First-principles data

Crystal  Space group  System  Theory  Remark  Density of electronic states g(E) within roughly 0.2 eV on either side of the Fermi level [states/eV per atom]
TiHfGe2  Pmma  uniaxial [001] strain of -3.6%, laterally clamped  WC  -  0.477
NiCoSi4  R-3m  (0001) biaxial strain, ε = +1%  SCAN  -  0.172
MnS2  Pnnm  +1.5% uniaxial strain along [100], other dimensions held  DFT (PBEsol)  doubtful  0.274
HfSi4Ge5  Cm  -  DFT (PBEsol)  -  0.159